First-principles data

Crystal & Space group & Case & Functional & Remark & Result & measured \\
\hline
rhombohedral indium gallium oxide (InGaO2) & No. 166 & (11-20) surface, 4.5 Å thin film & HISS & doubtful & theoretical smallest direct gap 0.218 eV & - \\
Ga3Al2PAs4 & P1 & Ge substituting for As (site 4 of 4), 1 in 12 & HSE06 hybrid DFT & - & theoretical widest band gap in the vicinity of the Fermi level 1.646 eV; theoretical ε(lowest unoccupied) − ε(highest occupied) 0.000 eV & - \\
TiRhCo2 & P4/mmm & Ir substituting for Rh, 1 in 8 & DFT (PBEsol) & - & energy of substitution -0.3 eV & - \\
trigonal hafnium vanadium indium carbide (HfV3In2C2) & No. 156 & (11-20) surface, 7.6 Å thin film & r2SCAN+rVV10 & - & D(E) averaged from about 0.2 eV below to about 0.2 eV above E_F 0.603 states/eV per atom & - \\
monoclinic Rh-Pt-In-Sn compound Rh2Pt4In7Sn & No. 6 & - & r2SCAN meta-GGA & - & volume 21 Å³ per atom & - \\
211 MAX phase V2AlC & - & substitutional manganese impurity at the vanadium site (Mn_V), site fraction 1/16 & OFR2 & doubtful: it includes the strain energy of another functional's geometry & energy of substitution 1.0 eV & - \\
SnPtSe4 & P-3m1 & neutral Sn vacancy, 24-atom cell, from the pure elements & optB88-vdW & doubtful: it includes the strain energy of another functional's geometry & formation enthalpy 2.5 eV & - \\
BaAl2S4 & P4/nbm & (100) surface, 3.8 Å film & HSE06 hybrid DFT & - & theoretical smallest direct gap 3.977 eV & bulk BaAl2S4 (cubic, Pa-3): band gap = 4.1 eV \\
orthorhombic Sc-Zn-Al compound Sc2ZnAl3 & No. 25 & - & r2SCAN+rVV10 & doubtful: it includes the strain energy of another functional's geometry & formation energy from the elements -0.5 eV per atom & - \\
LuAg2O4 & I41/a & - & DFT (PBEsol) & - & D(E) averaged from about 0.4 eV below to about 0.4 eV above E_F 0.524 states/eV per atom & - \\
tetragonal Pt-Pd-Bi compound Pt4Pd4Bi & No. 139 & - & DFT (PBEsol) & - & lowest optical phonon frequency at Γ (imaginary shown as negative) 86.70 cm⁻¹ & - \\
Heusler TiCu2Al & - & substitutional gallium impurity at the aluminum site (GaAl), site fraction 1/8 & PET-OMat-S (machine-learned potential) & - & energy of substitution 0.3 eV & - \\
orthorhombic Rh-Co-Cu-Al compound Rh2CoCu2Al5 & No. 38 & (010) surface, 8.3 Å thin film & DFT (PBEsol) & - & E_vac − E_F 4.8 eV & - \\
orthorhombic Fe-Co compound Fe7Co & No. 69 & (110) surface, 9.9 Å thin film & r2SCAN meta-GGA & doubtful & E_vac − E_F 4.9 eV & - \\
AgHg2GaSe4 & I-42m & Tl substituting for Hg, 1 in 8 & revTPSS & doubtful: it includes the strain energy of another functional's geometry & energy of substitution 0.3 eV & - \\
orthorhombic Ca-Nb-Ir-Pt compound Ca2Nb4IrPt3 & No. 38 & - & r2SCAN meta-GGA & doubtful: it relaxed to a cell whose proportions differ from the given one's by over 8% & volume 21 Å³ per atom & - \\